Crystal & Space group & Case & Method & Remark & Surface energy [J m-2] \\
\hline
Zr3Al2N (zirconium aluminum nitride) & P4132 & (100)-oriented surface & DFT-r2SCAN & - & 1.99 \\
La2TcFeSi2 (lanthanum technetium iron silicide) & P-4m2 & (001)-oriented surface & DFT-r2SCAN & - & 0.45 \\
TaNbO5 (tantalum niobium oxide) & Pnma & (201)-oriented surface & DFT-r2SCAN & may be polar & 1.33 \\
TaMo4 intermetallic & I4/m & (301)-oriented surface & DFT-r2SCAN & - & 3.34 \\